Calculated properties

With DD-RSH-CAM with spin-orbit coupling, we obtain for orthorhombic perovskite YScO3 a calculated band gap of 7.7 eV. As measured, YScO3 (phase not stated) has a band gap of 5.8 eV (film, co-sputtered on Ge).

With DFT-r2SCAN, we obtain for YMoF6 [R-3] a volume of 18 Å³/atom.

With DFT-r2SCAN, we obtain for orthorhombic CoTeO3 [Pnma] a largest atomic moment of 2.54 μB, a magnetisation of 0.00 T and a lead of parallel spins over the best other order of -17 meV per magnetic atom.

Calculations on tetragonal Ca4Mo3O10 [I4/mmm] with r²SCAN+DMFT at 600 K, paramagnetic yield an instantaneous local moment by DMFT of 1.769 μB, a lasting local moment by DMFT of 0.59 μB and a paramagnet's gap by DMFT of 0.0 eV.

With DFT-r2SCAN, we obtain for Mg2Cd3TeS4 [P21] a calculated band gap of 2.3 eV.

With DFT-r2SCAN, we obtain for trigonal Mg3As2 a magnetic moment of 0.0 μB/atom.

Calculations on tetragonal Ruddlesden-Popper Sr3Hf2O7 [I4/mmm] with DFT-r2SCAN yield a density of 6.89 g/cm³, an energy above competing phases of 27 meV/atom and a cohesive energy of 6.68 eV/atom.

With DFT-r2SCAN, we obtain for orthorhombic CaCo2GeN [Cmcm] a bulk modulus of 125 GPa.

With r²SCAN+rVV10, we obtain for cubic Pb7GeTe8 [Fm-3m] a magnetic moment of 0.0 μB/atom.

With DFT-r2SCAN, we obtain for tetragonal Ca2IrN2 [I4/mmm] a magnetic moment of 0.0 μB/atom.

Calculations on tetragonal Ag2AlBSe4 [I-4] with DFT-r2SCAN yield a magnetic moment of 0.0 μB/atom.

Calculations on Fe4Al3Si [I4/mmm] with DFT-r2SCAN yield a shear modulus of 78 GPa and a Young's modulus of 187 GPa.